Computed values

formula, space group, theory, remark, formation energy [eV/atom]
CoRuZrSi2, "F222, orthorhombic", PET-OMat-S (machine-learned potential), -, -0.8
Pb5Se6, "C2/m, monoclinic", GGA-PBEsol, -, -0.4
NbInF3, "Pm-3m, cubic", GGA-PBEsol, -, -1.7
ordered GeSe0.25Te0.75, "Pmc21, orthorhombic", rev-vdW-DF2, -, -0.1
Ca3Ni2O5, "Cmmm, orthorhombic", r²SCAN, -, -2.3
ZnIn2PbAs4, "I-42m, tetragonal", GGA-PBEsol, -, -0.1
TeAsCl, "C2/m, monoclinic", PET-OMat-S+D3(BJ) (machine-learned potential), -, -0.4
VFeCoNi, "Pmmm, orthorhombic", r²SCAN, doubtful, -0.1
Mn2FeGe, "P4/mmm, tetragonal", r²SCAN, doubtful: it relaxed to a cell whose proportions differ from the given one's by over 8%, -0.1
Al6N2P3As, "P3m1, trigonal", LDA, -, -0.6
PbCdSnTe3, "P3m1, trigonal", GGA-PBEsol, -, -0.3
1T-PdSe2, -, GGA-PBEsol, -, -0.3
InPO4, P6222, LAK, doubtful: it includes the strain energy of another functional's geometry, -2.2
CsHP2MoO9, "P21/c, monoclinic", r2SCAN+rVV10, doubtful: it includes the strain energy of another functional's geometry, -2.3
Mg2ZrTiIr2Zn2, "P-4m2, tetragonal", SOGGA, -, -0.4
Sc2GeTe, P3m1, r²SCAN, -, -1.1
Ag2Sb2MnSe6, C2/m, r2SCAN+rVV10, -, -0.3
VW3Se5Te3, "P3m1, trigonal", LDA, doubtful, -0.3
Li2ZnGeS4, "Ama2, orthorhombic", GGA-PBEsol, -, -0.9
Ce2GaAl4Si, "Amm2, orthorhombic", LAK, doubtful: it includes the strain energy of another functional's geometry, -0.5
In2AlSbAs2, Imm2, GGA-PBEsol, -, -0.2
Ti2Fe3Al, "P4/mmm, tetragonal", optB88-vdW, doubtful: it includes the strain energy of another functional's geometry, -0.4
Ag3Sn4, "P-3m1, trigonal", BEEF-vdW, doubtful: it includes the strain energy of another functional's geometry, 0.1
CoNi3Ag2, "P3m1, trigonal", GGA-PBEsol, -, 0.2